Compound & Symmetry & Method & Mean plasma frequency [eV] \\
\hline
BaBi2 & P21/m, monoclinic & r²SCAN+rVV10, from the Fermi surface & 1.43 \\
CaMgBi2 & P4/nmm, tetragonal & r²SCAN+rVV10, from the Fermi surface & 4.76 \\
Ti2Sn3 & Cmce, orthorhombic & r²SCAN, from the Fermi surface & 2.21 \\